[hybrid DFT (HSE06)] near-interface O vacancy in SiO2/Si(111), 2.5 Å into the amorphous SiO2 from interface 2, at a site bonded to 2 Si (remark: one site in one model; shallow levels aren't counted): charge state of lowest formation energy over the whole Si band gap = 0.00 e
[r2SCAN+rVV10] Nb2O5 in non-crystalline form, reaction Nb-O + H2O → Nb-OH + H-O of one molecule with one Nb-O bond, at one 1.91 Å bond picked as typical, with the attacked Nb bonded to 5 O, and the leaving O to 2 Nb at an angle of 151° to the bond, in the product (remark: a learned potential made the glass; other bonds change too; the attacked bond doesn't fully break): Bader atomic charge Q of the attacked niobium centre = 2.70 e, net Bader charge on the departing O = -1.30 e, Bader charge on the O atom of the molecule = -1.26 e, QTAIM charge of the transferred H atom = 0.66 e
[a collision-limit estimate on PBE0-D3(BJ)] the gas-phase reaction SiEt4 → SiEt3 + Et (remark: not checked against measurements): log10(k∞,max/s⁻¹) at 200 °C = -17.8, log10(k∞,max/s⁻¹) at 300 °C = -11.0, log10(k∞,max/s⁻¹) at 400 °C = -6.3
[LAK] Pd3Bi (#51), r2SCAN structure, axes c < b < a: ballistic-limit conductance per cross-sectional area, current crossing the (001) plane = 0.471 ×10¹⁵ S/m², ballistic-limit conductance per cross-sectional area, current crossing the (100) plane = 0.368 ×10¹⁵ S/m², ballistic-limit conductance per cross-sectional area, current crossing the (010) plane = 0.345 ×10¹⁵ S/m², ballistic-limit conductance per cross-sectional area, current crossing the (110) plane = 0.353 ×10¹⁵ S/m², ballistic-limit conductance per cross-sectional area, current crossing the (101) plane = 0.462 ×10¹⁵ S/m², ballistic-limit conductance per cross-sectional area, current crossing the (011) plane = 0.415 ×10¹⁵ S/m²
[hybrid DFT (HSE06)] YAl3N4 (#8), Al-site Mg, an ordered alloy, on the 2a site with 4 N neighbours at a mean 1.95 Å (remark: a further charge may be stable; not checked against measurements): maximum stable charge state, q_max = 1 e, minimum stable charge q_min = -1 e
[r2SCAN+rVV10] amorphous WO3 with 4.1 OH/nm² (model of the native oxide on W), reaction O-H* + Ru(cymene)(chd) → O-Ru(chd)(cymene·H)* (Ru(cymene)(chd) = (1,3-cyclohexadiene)(p-cymene)ruthenium), 1.46 nm² cell (remark: this method missed its lab check on barriers; a lower path may exist; one patch of a glass that a learned potential made): transition-state energy relative to the separated reactants = 0.74 eV
[r2SCAN+rVV10] SiO2 in non-crystalline form, reaction Si-O + HCl → Si-Cl + H-O of one molecule with one Si-O bond, at one 1.63 Å bond picked for a low product, with the attacked Si bonded to 4 O, and the leaving O to 2 Si at an angle of 143° to the bond, with the molecule beside it, before it reacts (remark: a learned potential made the glass): Si–O distance (attacked atom to leaving atom) = 1.63 Å, internuclear distance r between the attacked silicon and the chlorine of the attacking molecule = 4.04 Å, d(Cl_molecule–H_transferred) = 1.29 Å, leaving O–transferred H separation = 2.74 Å
[LDA on r2SCAN+rVV10 geometries] a free-standing (101) film of 6 cation layers cut from tetragonal (P42/nmc) HfO2, indexed on a 3.6 × 3.6 × 5.2 Å cell, bare, doped with 1 Ba for Hf and 1 O vacancy per 45 Å² cell, dopants in the outermost cation layer (remark: the same calculation in r2SCAN+rVV10 missed its lab check; the doped film is only metastable; includes the doped film's leaving its phase with the dopants in the middle): segregation energy from the film's middle (negative if favorable) = -2.281 eV per Ba
[B2GP-PLYP-D3(BJ)//ωB97X-D3(BJ)] gas-phase dissociative electron attachment e⁻ + SiF3(Me-amd) → SiF2(Me-amd)⁻ (rearranged) + F, Me-amd: N,N'-dimethylacetamidinato (remark: not checked against measurements): thermochemical threshold at 0 K = 5.27 eV
[optB88-vdW//rev-vdW-DF2] C–O bond scission of adsorbed CO to C* and O* on Ni(111) (remark: the same calculation in rev-vdW-DF2 missed its lab check): activation energy from the adsorbed reactant = 2.84 eV, saddle-point energy with respect to the gaseous reactant = 0.91 eV
[scalar-relativistic ωB97M-V] isolated neutral K–Ru atom pair, lowest electronic state found, relative to the separate atoms (remark: not checked against measurements): interaction energy at a separation of 1.2 Å = 47.14 eV, interaction energy at a separation of 1.3 Å = 30.64 eV, interaction energy at a separation of 1.4 Å = 19.48 eV, interaction energy at a separation of 1.5 Å = 12.01 eV, interaction energy at a separation of 1.6 Å = 7.180 eV, interaction energy at a separation of 1.8 Å = 2.318 eV
[DFT (r2SCAN)] amorphous indium gallium zinc oxide with an atomic ratio of In:Ga:Zn = 3:1:1, O atom (bonded to 1 In, 1 Ga and 1 Zn; 2.97 Å from the defect) at an O vacancy holding one H (charge +1; as H on metal; the missing O was bonded to 2 In and 2 Zn; nearest metals Zn at 1.8 Å, In at 2.2 Å, Zn at 2.6 Å, In at 3.1 Å and Ga at 3.1 Å) (remark: such values missed their lab check; a learned potential made the glass): ¹⁷O quadrupole coupling constant (C_Q) = 4.37 MHz, electric field gradient asymmetry parameter = 0.71
[rev-vdW-DF2] PF2 on Si-terminated Mo3Si(110) (remark: this method missed its lab check): E_f [HF(g)/PH3(g)/H2(g) reference] = -1.79 eV
[LAK on r2SCAN geometries] amorphous InGaZnO4 of low density (5.24 g/cm³), Zn atom (bonded to 4 O at 1.90 to 2.14 Å), defect-free, quenched sample 7 (remark: such values missed their lab check; a learned potential made the glass): C_Q (e²qQ/h) of ⁶⁷Zn = -22.6 MHz
[r2SCAN+rVV10] otherwise bare Si(001)-(2×1), reaction CH2* → CH* + H* (decomposition of an adsorbed fragment; the group's H moves to a surface Si atom that is two bonds from its site) bridging the two atoms of one dimer (Si and Si), 2.36 nm² cell (remark: not checked against measurements): energy of the products relative to the reactants = 0.60 eV
[HSE06 + Boltzmann transport with a constant mean free path] Pt2Te3 (R-3m), r2SCAN structure (remark: the same calculation in r2SCAN missed its lab check; without dispersion, so weakly bound layers or chains may lie too far apart; so anisotropic that a polycrystal's value can lie far from the mean): weak-field ordinary Hall coefficient at 295 K with the magnetic field along the a axis = 8.77 ×10⁻¹⁰ m³/C, RH (ordinary, B → 0, B ∥ c, T = 295 K, negative if electron-like) = 7.53 ×10⁻¹⁰ m³/C, direction-averaged ordinary low-field Hall coefficient RH at 295 K (negative for electrons) = 8.36 ×10⁻¹⁰ m³/C
[r2SCAN-D4/SMD//B3LYP-D4] wet-etch step in which aqueous OH⁻ with N(CH3)4⁺ cleaves the Ge-Ge bond of GeH2(GeH3)-GeH3 (cluster model of Ge), 3 further explicit waters, etchant at 1 mol/L, its parts already together, direct path with no adduct (remark: this method missed its lab check; the change with temperature is unreliable; ωB97M-V's barriers for Ge and SiGe are far above those from measured etch rates): log10 of the Eyring rate constant per bond (s⁻¹) at 80 °C and 1 M preassociated etchant = -2.6
[B2GP-PLYP-D3(BJ)//ωB97X-D3(BJ)] gas-phase dissociation GaMe(OiPr) → Ga(OiPr) + CH3 (remark: not checked against measurements): BDE(0 K) = 0.84 eV
[r2SCAN on r2SCAN+rVV10 geometries] Ir(111), with a quarter layer of O in fcc hollows (2×2), intact adsorbed acetic acid, coverage 0.98 per nm² (remark: at best metastable, as a reacted form is lower): WF after adsorption = 4.73 eV
[RPBE on rescaled rev-vdW-DF2 geometries] Cu in place of one W atom 2.2 Å below the W(110) surface (remark: the same calculation in rev-vdW-DF2 missed its lab check on pure metals): formation energy of substitutional Cu on the W site (referenced to the elemental solids) = 1.42 eV, energy of segregation from the corresponding site 4.4 Å deep to this site (negative if favorable) = -0.03 eV
[transition-state theory on r2SCAN+rVV10] bare Ru(0001) slab, reaction NMe3 → C3H8N* + H* (by C-H scission; NMe3 = trimethylamine), 1.01 nm² cell, gas at 10 Pa (remark: this method missed its lab check on sticking probabilities): Arrhenius activation energy of the reaction from the adsorbed state at 250 °C = 0.54 eV, lg(A/s⁻¹) for the forward reaction of the adsorbed reactant, T = 250 °C = 12.8, log10 of the rate constant from the adsorbed state in s⁻¹ at 250 °C = 7.6, common logarithm of the rate coefficient for the reverse process (per second) at 250 °C = 2.8, lg of the reactive collision probability at the surface at 250 °C = 0.0
[DFT (PBEsol)] LaOs4As12 (Im-3), r2SCAN structure: mean Fermi velocity vF = 2.81 ×10⁵ m/s
[HSE06 (relaxed in HSE06)] a-In-Ga-Zn-O (In:Ga:Zn = 1:3:6) containing an F_i defect, at a site where it rests at charge -1 as a fluoride ion, with F bonded to Zn at 1.97 Å, Zn at 2.23 Å, In at 2.27 Å, Fermi level at the conduction band minimum, against ½F2 (remark: a learned potential made the glass; not checked against measurements; one site in one model): E_f (q = -1) = -3.07 eV
[DFT (r2SCAN)] amorphous In-Ga-Zn oxide (In:Ga:Zn = 5:1:6), In atom (bonded to 5 O and 1 H; to 6 O without the defect; 2.24 Å from the defect) at an O vacancy holding one H (charge -1; as H on metal; the missing O was bonded to 4 In; nearest metals In at 1.7 Å, In at 2.2 Å, In at 2.3 Å, In at 2.6 Å and In at 3.7 Å) (remark: not checked against measurements; a learned potential made the glass; it may ionize in a larger cell; metals trap two of the electrons, and in HSE06 such forms are almost never as stable as charge +1; without the cell's charged background, about 0.2 eV higher per unit of positive charge; with the core hole its sign may differ): initial-state chemical shift of the In 1s binding energy from its mean in the defect-free film = 0.17 eV, change in the atom's initial-state In 1s binding energy on introducing the defect = 0.01 eV
[DFT (r2SCAN)] amorphous indium gallium zinc oxide with an atomic ratio of In:Ga:Zn = 5:1:3, Zn atom (bonded to 4 O; 2.94 Å from the defect) at interstitial H (charge -1; as H on metal; nearest metals Zn at 1.6 Å, Zn at 1.7 Å, Zn at 2.9 Å, In at 2.9 Å and Ga at 3.0 Å) (remark: such values missed their lab check; a learned potential made the glass; usually not the lowest form at this charge): C_Q (e²qQ/h) of ⁶⁷Zn = -21.9 MHz, electric field gradient asymmetry parameter = 0.09
[r2SCAN+rVV10//rev-vdW-DF2] the reaction N2* → 2 N* on Co(0001) (remark: the same calculation in rev-vdW-DF2 missed its lab check): activation energy from the adsorbed reactant = 1.97 eV, saddle-point energy with respect to the gaseous reactant = 1.38 eV
[DFT (r2SCAN)] AuAl2 (purple plague) (#225), fluorite-type structure, in shear on (001) along [100], other stresses relaxed: Cauchy shear stress at 1.4% shear strain = 0.74 GPa, Cauchy shear stress at 3.5% shear strain = 1.82 GPa, Cauchy shear stress at 7% shear strain = 3.42 GPa, Cauchy shear stress at 10.5% shear strain = 3.99 GPa, Cauchy shear stress at 14% shear strain = 4.84 GPa
[ωB97M-V/SMD//B3LYP-D4 with no outer waters] aqueous species SiF6²⁻, octahedral, singlet: HOMO energy level (E_HOMO) = -11.339 eV, E_LUMO (possibly a diffuse state) = 1.099 eV, implicit solvation energy = -881.3 kJ/mol, total dipole moment (COM origin) = 0.00 D
[HSE06-D3(BJ)//r2SCAN+rVV10] bare monoclinic HfO2(-111), reaction Hf* + H(Me2amd)(g) → Hf(Me2amd)* + H* (on O) (Me2amd = N,N'-dimethylacetamidinate) at a top Hf atom (originally bonded to 6 O), 1.31 nm² cell (remark: not checked against measurements): reaction energy of the ligand's uptake = -2.35 eV
[r2SCAN+rVV10] one Cu atom on a free-standing trigonal-prismatic (1H) WSe2 monolayer lacking one Se atom in the upper face and the Se atom directly beneath it, where it lands: Bader charge of Cu = 0.08 e, Cu magnetic moment (Hirshfeld) = 0.07 μ_B, net spin magnetization = 1 μ_B, minimum Cu–W distance = 2.56 Å
[HSE06-D3(BJ)//r2SCAN+rVV10] hydroxylated monoclinic ZrO2(-111), with 4.5 bridging OH per nm², reaction O-H* + HfCl4 → O-HfCl3* + HCl at a full inhibitor layer of acetylacetone (enol) (bound by Hacac + OH* → C5H7O2* + H2O; 3.0 per nm²), less one molecule per cell,, 1.33 nm² cell (remark: not checked against measurements; the reference layer relaxed to a lower form): reaction energy between isolated reactants and isolated products = -1.44 eV
[DFT (r2SCAN)] beta-silicon nitride, complex formed by Si-site Hf and Si-site Mg, charge -2, C1 but nearly Cs symmetry, local vibrational mode: the highest of 4, mostly of atoms other than the defect's Mg: fraction of the mode's kinetic energy on an N atom 1.91 Å from the defect's Mg (larger fraction of 2 such atoms) = 0.47, fractional contribution to the mode's kinetic energy from the smaller contributor of 2 nitrogen atoms 1.91 Å from the defect's magnesium = 0.26